Simulation summary

r2SCAN+D3(BJ)-ATM predicts that Ge_I (site 2 of 2) in a sheet of LiInI4O12 (substituted fraction x = 1/8) has a calculated maximum gap around the Fermi energy of 2.311 eV and a calculated E_gap (HOMO-LUMO) of 0.970 eV.